Computed values

According to PBEsol + harmonic transition-state theory on rescaled r2SCAN geometries and vibrations, P diffusing interstitially in orthorhombic titanium disilicide (space group Fddd, #70) (PH3 and H2 both at 1 bar, dilute solution assumed and compound formation excluded, fastest-direction component, along [100] with a the short axis and c the long axis, host Si pushed off its site and replaced by P in the equilibrium geometry) (remark: not checked against measurements; a lower, broken-up form of the interstitial isn't counted; one saddle of the network is mostly a move of host atoms, with an assumed prefactor; an unconverged hop may be higher) has a log₁₀[Φ/(atoms m⁻¹ s⁻¹)] at 100 °C of -8.2, a log₁₀[Φ/(atoms m⁻¹ s⁻¹)] at 400 °C of 5.4 and a log₁₀[Φ/(atoms m⁻¹ s⁻¹)] at 800 °C of 11.8.
At the LAK on r2SCAN geometries level, an O atom (bonded to 1 In and 3 Zn; 3.59 Å from the defect) at an O vacancy (charge 0; the missing O was bonded to 1 In and 3 Zn; nearest metals Zn at 1.7 Å, Zn at 1.9 Å, In at 2.2 Å, Zn at 2.4 Å and Zn at 3.1 Å) in amorphous oxide of In and Zn in the atomic ratio 1:3 (remark: such values missed their lab check; a learned potential made the glass; it may ionize in a larger cell) shows a nuclear quadrupole coupling constant C_Q of ¹⁷O of 2.00 MHz.
At the PBE0-D3(BJ)//ωB97X-D3(BJ) level, the gas-phase dissociative ionization e⁻ + Mo(NtBu)(NMe2)2 → Mo(NMe2)2⁺ + NtBu + 2 e⁻ (remark: not checked against measurements; a ground state's spin is unsure) shows a thermodynamic threshold energy at 0 K of 10.12 eV.
At the rev-vdW-DF2 level, inward diffusion of N at the Al-terminated γ-TiAl(110) surface (indices of the four-atom cell, 1.5 N atoms/nm², from its most stable site up to 2.15 Å deep to that 2.15 to 4.3 Å deep) (remark: not checked against measurements; a whole plane shifted sideways, so it may depend on the slab's size) shows a frequency prefactor evaluated at 300 °C of 1.1e+13 s⁻¹.